Simulation summary

ordered In$_{0.625}$Ga$_{0.375}$Se$_{0.625}$S$_{0.375}$ (P3m1), neutral gallium vacancy defect (VGa) (site 1 of 3), 48-atom cell; HSE06+D3(BJ); computed largest gap near E$_{F}$: 0.290 eV; computed energy gap between occupied and unoccupied states: 0.000 eV